adsorbed CH2CHCCH on Mo(321) | detailed balance with unit sticking on r²SCAN+rVV10//rev-vdW-DF2 (remark: the same calculation in rev-vdW-DF2 missed its lab check on binding energies) | log10(kd/s⁻¹) for desorption at 200 °C: -38.8 | log10(kd/s⁻¹) for desorption at 300 °C: -28.7 | log10(kd/s⁻¹) for desorption at 400 °C: -21.6